We ran r2SCAN on Ni3Pt2Zn4 intermetallic (#12) and found that its resistivity times mean free path along worst axis is 13.2 ×10⁻¹⁶ Ω m².

We ran r2SCAN on YPtCuSn2 (I-4m2) and found that its resistivity times mean free path along worst axis is 18.6 ×10⁻¹⁶ Ω m².

We ran r2SCAN on Sc2Au7Zn12 intermetallic (#147) and found that its resistivity times mean free path along worst axis is 19.0 ×10⁻¹⁶ Ω m².

We ran r2SCAN on NbW4Cr intermetallic (#123) and found that its resistivity times mean free path along worst axis is 10.6 ×10⁻¹⁶ Ω m².

When Co5Pt2 intermetallic (#12) is calculated with r2SCAN, the resistivity times mean free path along worst axis is 9.73 ×10⁻¹⁶ Ω m² and the spin polarisation of current is 46 %.

We ran r2SCAN+rVV10 on the yttrium nickel telluride Y2NiTe (#160) and found that its resistivity times mean free path along worst axis is 48.7 ×10⁻¹⁶ Ω m².

We ran r2SCAN+rVV10 on NH4InI3 (#25) and found that its resistivity times mean free path along worst axis is 75.1 ×10⁻¹⁶ Ω m².

When the zirconium nickel sulfide Zr3NiS (#62) is calculated with r2SCAN, the resistivity times mean free path along worst axis is 52.1 ×10⁻¹⁶ Ω m².

When the calcium aluminum silicide Ca3Al2Si4 (#12) is calculated with r2SCAN, the resistivity times mean free path along worst axis is 506 ×10⁻¹⁶ Ω m².

We ran r2SCAN on the thorium manganese silicide ThMn2Si2 (#139) and found that its resistivity times mean free path along worst axis is 38.2 ×10⁻¹⁶ Ω m².

We ran r2SCAN on the scandium hafnium arsenide ScHf3As4 (#139) and found that its resistivity times mean free path along worst axis is 25.5 ×10⁻¹⁶ Ω m².

We ran r2SCAN on SrPtCd intermetallic (#62) and found that its resistivity times mean free path along worst axis is 24.3 ×10⁻¹⁶ Ω m².

We ran r2SCAN on YNi2Al2 intermetallic (#139) and found that its resistivity times mean free path along worst axis is 13.3 ×10⁻¹⁶ Ω m² and its spin polarisation of current is 14 %.

We ran r2SCAN on Ir2Zn5 intermetallic (#15) and found that its resistivity times mean free path along worst axis is 31.6 ×10⁻¹⁶ Ω m².

We ran r2SCAN on LaPd4Sb (Cmmm) and found that its resistivity times mean free path along worst axis is 23.0 ×10⁻¹⁶ Ω m².

When Y2Zr4Zn3N3 (C2/c) is calculated with r2SCAN, the resistivity times mean free path along worst axis is 69.4 ×10⁻¹⁶ Ω m².

We ran r2SCAN on MgIrPtB (Amm2) and found that its resistivity times mean free path along worst axis is 25.8 ×10⁻¹⁶ Ω m².

We ran r2SCAN on SrCa3Au intermetallic (#11) and found that its resistivity times mean free path along worst axis is 33.5 ×10⁻¹⁶ Ω m².

When MoPdPt4 intermetallic (#12) is calculated with r2SCAN, the resistivity times mean free path along worst axis is 11.1 ×10⁻¹⁶ Ω m².

When MgNiSn4 intermetallic (#140) is calculated with r2SCAN, the resistivity times mean free path along worst axis is 19.4 ×10⁻¹⁶ Ω m².

We ran r2SCAN on Sr2LaPd4Sn3 (P-4m2) and found that its resistivity times mean free path along worst axis is 73.7 ×10⁻¹⁶ Ω m².

When the nickel indium hafnium telluride NiInHfTe3 (#11) is calculated with r2SCAN+rVV10, the resistivity times mean free path along worst axis is 102 ×10⁻¹⁶ Ω m².

We ran r2SCAN on Yb2W2C3 (C2/m) and found that its resistivity times mean free path along worst axis is 34.1 ×10⁻¹⁶ Ω m² and its spin polarisation of current is 50 %.

When Ca2RhIr3Ge4 (P-4m2) is calculated with r2SCAN, the resistivity times mean free path along worst axis is 60.4 ×10⁻¹⁶ Ω m².

We ran r2SCAN+rVV10 on PdTe2 (Pnma) and found that its resistivity times mean free path along worst axis is 24.3 ×10⁻¹⁶ Ω m².

When Ca3Pd9B2As (#164) is calculated with r2SCAN, the resistivity times mean free path along worst axis is 60.7 ×10⁻¹⁶ Ω m².

When CaZrZn intermetallic (#139) is calculated with r2SCAN, the resistivity times mean free path along worst axis is 95.6 ×10⁻¹⁶ Ω m².

When Sc3Au4Ga4 intermetallic (#71) is calculated with r2SCAN, the resistivity times mean free path along worst axis is 45.9 ×10⁻¹⁶ Ω m².

We ran r2SCAN on YScGa3 (Cmcm) and found that its resistivity times mean free path along worst axis is 56.0 ×10⁻¹⁶ Ω m².

We ran r2SCAN on the lanthanum palladium germanide La2Pd5Ge2 (#123) and found that its resistivity times mean free path along worst axis is 19.5 ×10⁻¹⁶ Ω m².

We ran r2SCAN on VNiGa2 intermetallic (#123) and found that its resistivity times mean free path along worst axis is 22.9 ×10⁻¹⁶ Ω m².

We ran r2SCAN on MgTiIrPt (I-4m2) and found that its resistivity times mean free path along worst axis is 139 ×10⁻¹⁶ Ω m².